Task: estimate the G0W0@r2SCAN result for monoclinic Ga$_3$Al$_2$O$_6$(AsO$_4$) (space group No. 12).
Answer: calculated G₀W₀ quasiparticle band gap 6.13 eV

Q: What does r2SCAN+rVV10 give for hexagonal InGaTeSe (space group No. 187)?
A: The crystal density is 5.41 g/cm³, the decomposition energy ΔE$_d$ (compound minus competing phases) is 25 meV/atom and the atomisation energy per atom is 3.25 eV/atom.

Q: What does r2SCAN+rVV10 give for K2CuCl3 (space group Pnma)?
A: The cell volume per atom is 24.9 Å³ per atom.

Q: What does r²SCAN give for a cubic LiLaPd$_6$B(110) slab (space group No. 216)?
A: The specific surface energy is 1.39 J m-2.

Q: What does r²SCAN give for Zr2Ta4C5 (space group C2/m)?
A: The E$_{form}$ is -0.79 eV/atom.

Q: What does HSE give for Sr2CuSIF2 (space group P4/nmm)?
A: The calculated smallest direct gap is 3.02 eV and the calculated E$_g$ (with SOC) is 3.00 eV.

Q: What does r2SCAN+rVV10 give for a monoclinic Ba$_4$Bi$_5$As$_2$(210) slab (space group No. 10) (remark: perhaps lowered by a distortion)?
A: The specific surface energy is 0.52 J m-2.

Q: What does r²SCAN give for an orthorhombic TiSi$_2$(010) slab (space group No. 65)?
A: The specific surface energy is 1.42 J m-2.

Q: What does r²SCAN give for rhombohedral LaLuO$_3$ (space group No. 161)?
A: The net magnetization is 0.00 μ_B/atom.

Task: estimate the r²SCAN result for Sn3GeO8 (space group C2/c).
Answer: E$_{form}$ -1.82 eV/atom

Q: What does r²SCAN give for a monoclinic Ta$_6$Nb$_5$V$_3$B$_8$C$_8$(100) slab (space group No. 8)?
A: The r2SCAN energy change on adsorption of H$_2$O without dissociation is -0.60 eV.

Task: estimate the r²SCAN result for cubic Ba$_3$Bi$_4$O$_{12}$ (space group No. 229).
Answer: cell volume per atom 16.5 Å³ per atom

Q: What does r2SCAN+rVV10 give for trigonal KHf$_2$GeTe$_2$ (space group No. 164)?
A: The E$_{form}$ is -1.00 eV/atom.

Q: What does r²SCAN give for orthorhombic RbKHfO$_2$(O$_2$) (space group No. 29)?
A: The B$_0$ is 46 GPa.

Q: What does HSE06 with spin-orbit coupling give for cubic ordered Sn$_{0.0625}$Ge$_{0.5625}$Si$_{0.375}$ (space group No. 216)?
A: The SOC-induced band gap narrowing (HSE06) is 0.10 eV.

Task: estimate the r2SCAN+rVV10 result for cubic Bi$_{12}$MoO$_{20}$ (space group No. 197).
Answer: cell volume per atom 15.9 Å³ per atom